* interstitial oxygen in amorphous indium gallium oxide (In:Ga = 1:2): r²SCAN (remark: a learned potential made the glass; not checked against measurements, and a related check on crystals missed) spread (1σ) of the 0/-2 defect transition level over sites 0.16 eV